- α-cristobalite SiO2(101) with 4.9 single silanols per nm², etch step (*CH2)(*O)2SiF + HF(g) → (*O)2SiF2 + *CH3 (HF breaking the Si-C back bond; CH2 in place of one of the site's O neighbours), 1.63 nm² cell: transition-state theory on r2SCAN+rVV10 (remark: this method missed its lab check on barriers) log10 of the rate of crossing the barrier in s⁻¹ (from the gas at 1 Torr, per free site, 250 °C) -12.6, log10 of the rate of crossing the barrier in s⁻¹ (from the gas at 1 Torr, per free site, 600 °C) -6.5, log10 of the rate constant of crossing the barrier in s⁻¹ (from the adsorbed state, 25 °C) -25.1, log10 of the rate constant of crossing the barrier in s⁻¹ (from the adsorbed state, 250 °C) -8.9, log10 of the rate constant of crossing the barrier in s⁻¹ (from the adsorbed state, 600 °C) -0.3
- bare AlN(101̄0) surface, surface Al atom (bonded to 3 N, and to C of the adsorbate; 0.1 Å above the adsorbate-free surface's top heavy atom) beside intact adsorbed AlMe3, coverage = 1.08/nm2: PBEsol ΔSCF on r2SCAN+rVV10 geometries (remark: its lab check passed, but had no case like this; at best metastable, as a reacted form is lower) core-level Al 2p3/2 binding-energy shift (relative to the substrate's own line) 0.51 eV
- In-Zn-O in the amorphous phase (In:Zn at. ratio 2:1), In atom (bonded to 5 O; 3.59 Å from the defect) at interstitial H (charge -1; as H on metal; nearest metals In at 1.9 Å, In at 2.1 Å, In at 3.6 Å, In at 3.7 Å and In at 3.8 Å): HSE06 on r2SCAN geometries (remark: such values missed their lab check, which had only other elements; a learned potential made the glass; usually not the lowest form at this charge) quadrupole coupling C_Q of ¹¹⁵In 269 MHz
- atomic Br adsorbed on bare Cu(111), coverage 1.14 per nm²: RPBE (remark: the same calculation in r2SCAN+rVV10 missed its lab check) adsorption energy (negative if bound) -2.60 eV, adsorption energy (against half a free Br2 molecule) -1.49 eV
- CsCl-type RuAl(110) with 8.0 O atoms per nm², deposited at random and annealed, mean of 2 samples, 101 Å² surface cell: r²SCAN (remark: not checked against measurements) fraction of reflected electrons that keep their in-plane wavevector 0.39, fraction of electrons reflected into another band 0.45
- amorphous SiO2 with one OH group to six Si (modelled as Si36O75H6), one Kr atom, at one cell's bottleneck, in a ring of 7 Si and 7 O atoms, centred 2.16 Å from the nearest atom of the undisturbed glass, closest contact Kr to O 2.75 Å: transition-state theory on r2SCAN+rVV10 (remark: not checked against measurements; the glass is a bond-switching model; uncertain by an order of magnitude or more; a real film may be far more permeable) log10 of the permeability in mol/(m s Pa) (that cell's, dilute gas, 200 °C) -28.8, log10 of the permeability in mol/(m s Pa) (that cell's, dilute gas, 400 °C) -24.5
- splitting of adsorbed IrF into iridium and fluorine adatoms on the (211) face of iridium already covered with 16.4 boron atoms per square nanometer, 1.09 nm² surface supercell: harmonic transition-state theory on rev-vdW-DF2 (remark: this method missed its lab check on clean surfaces' barriers; the surface itself rearranges; an adsorbed state may be short-lived; the saddle has no imaginary mode on a rigid slab) log10 of the backward rate constant in s⁻¹ (300 °C, per site at unit coverages) -2.5
- initially bare TiN(111), ending in Ti, after replacing 3.2 N per nm² by 3 Cl each, surface unit cell of 0.93 nm²: rev-vdW-DF2//r2SCAN+rVV10 (remark: its electronic state is in doubt; r2SCAN+rVV10's magnetism here may be an artefact) work function 4.30 eV, change in work function from the unmodified surface -0.40 eV